formula, system, theory, remark, segregation energy from the film's middle (negative if favorable) [eV per Sc]
free-standing (-111) slab of monoclinic (P21/c) Hf0.5Zr0.5O2 with 6 cation layers, "alternating Hf and Zr layers, bare, 2 Sc and 1 V_O per 44 Å² cell with Sc substituted for Hf, dopants in the outermost cation layer", r²SCAN+rVV10, this method missed its lab check, -0.760